pyrochlore Lu2Mn2O7 was studied in DFT-r2SCAN, where its density equals 8.08 g/cm³, its energy above competing phases equals -81 meV/atom and its cohesive energy equals 6.11 eV/atom. Within DFT-r2SCAN, TiAs2O7 (C2/c) is found to have a density of 4.07 g/cm³, an energy above competing phases of -47 meV/atom and a cohesive energy of 4.92 eV/atom.